Computed values

1. La2NiO3F2 (Cccm): r2SCAN+U formation energy -3.36 eV/atom
2. Ca3PbO4 (I4/mmm): the study of doping limits (r2SCAN, against HSE06's band edges) VBM-referenced Fermi energy at the hole-doping limit -1.25 eV, CBM energy minus n-type Fermi-level pinning energy 2.36 eV